bare Ag(111) substrate, ordered monolayer of the phosphonic acid C8H19O3P (R-PO(OH)2 → RPO3* + H2, R = octyl), 3.47 molecules per nm², 1 per cell by rev-vdW-DF2 (remark: this kind of calculation missed its lab check; such tilts were far too large) => cant angle of the chains from the surface normal 51 °
rutile SnO₂, Mo_Sn, net spin 0 μB at charge +2 and 1 μB at charge +1 by HSE06 hybrid DFT (remark: such barriers missed their lab check, and real ones can be far lower) => classical electron trapping barrier from configuration-coordinate potential energy curves, defect charge +2 before capture 0.16 eV, electron capture barrier from Marcus theory (initial charge state +2) 0.17 eV, classical hole capture barrier at charge +1 from the configuration coordinate diagram 0.04 eV, Marcus-theory energy barrier to hole capture, initial charge +1 0.03 eV
hydroxylated hexagonal La₂O₃(0001) with 10.0 × 10¹⁴ OH per cm², band of the bend of OH bonded to Hf and two La (the highest in wavenumber of 3 such; one mode per cell) at the reacting site after the step O-H* + HfCl4 → O-HfCl3* + HCl, 1.2 nm² cell by DFT (PBEsol) (remark: not checked against measurements; one of several forms of this termination; the product may have lower forms; rough, from few k-points) => infrared intensity per cell, sum of the two in-plane polarizations 280 km/mol
ordered Ge0.25Si0.75 (P-4m2, no. 115), cerium on the germanium site, chemically ordered alloy by DD-RSH-CAM (remark: less sure for a partly filled d or f shell; a charge may not be stable; this method missed its lab check) => (+1/0) defect level above the top of the valence band 0.35 eV, (+1/0) defect level below the bottom of the conduction band 0.52 eV, (0/−1) defect level above the top of the valence band 0.50 eV, (0/−1) defect level below the bottom of the conduction band 0.37 eV
hydroxylated α-Al2O3(0001), with 15.3 bridging OH per nm², O atom (in C3NiO3; bonded to C; one of 3 alike) of the adsorbed product of the step Ni(CO)4 → Ni(CO)3* + CO, coverage 0.73 per nm² by r2SCAN ΔSCF on r2SCAN+rVV10 geometries (remark: not checked against measurements; the product may have lower forms; less sure, as electrons probably drifted into a level that the hole pulls down) => ΔBE(O 1s) vs. O bonded to C in Ni(CO)₄(g) -2.14 eV, core-hole screening part of the O 1s CLS relative to O bonded to C in an isolated Ni(CO)₄ molecule -1.00 eV
baddeleyite-type HfO₂, (W_Hf–Si_Hf) defect complex, charge -1, spin 1/2, about C1 symmetry, nucleus: O with 2 Hf at 2.03 to 2.09 Å and 1 W at 2.09 Å, 2.09 Å from the atom with the most spin by DD-PBE0 on HSE06 geometries (remark: may be spin-contaminated) => isotropic ¹⁷O HFCC 4.43 MHz, uniaxial hyperfine constant b of the oxygen-17 nucleus (A∥ = a + 2b) -5.27 MHz, e²qQ/h for ¹⁷O -2.36 MHz, net spin within the atom's Voronoi cell 0.079 electrons
V interstitial in a-Ru₄₆W₂₈N₂₆, relaxed from the largest voids, mean over sites by r2SCAN meta-GGA (remark: a learned potential made the glass) => net atomic charge of V at its resting site from Bader analysis 1.38 e, Bader atomic volume of V in the relaxed resting position 8.9 Å3, magnetic moment of V at rest 0.2 Bohr magnetons, relaxed NN distance around V 1.95 Å
pristine wurtzite ZnO(10-10), surface O atom (bonded to 3 Zn, and to Si of the adsorbate; 0.1 Å above the adsorbate-free surface's top heavy atom) beside the adsorbed product of the step SiH(NMe2)3 → SiH(NMe2)2* + NMe2*, coverage 0.75 per nm² by r2SCAN+rVV10 (remark: the product may have lower forms) => shortest O–Zn bond length 2.04 Å, longest O–Zn bond length 2.23 Å, O–Si bond length to the adsorbate 1.64 Å